RbC8I in Pm
functional: rev-vdW-DF2
calculated band gap: 0.00 eV

YNi₄Cd in #216, compare: elements
functional: RPBE
volume in RPBE: 15.00 Å³ per atom
formation energy in RPBE: -0.336 eV per atom
largest moment on an atom in RPBE: 0.00 μB

CaY₂HfO₆ in #146
functional: hybrid DFT (HSE06)
energy of formation: -3.54 eV/atom

Tl₃MoBr₅ in #12
functional: r2SCAN+U
net moment: 0.00 μB/atom